* tetragonal LiGaS2 (lithium gallium sulfide) in No. 122: r²SCAN+rVV10 calculated density 2.96 g/cm³, energy above the convex hull of competing phases -97 meV/atom [measured: LiGaS2 (Pna21): density 2.94 g/cm³ (calculated X-ray density)]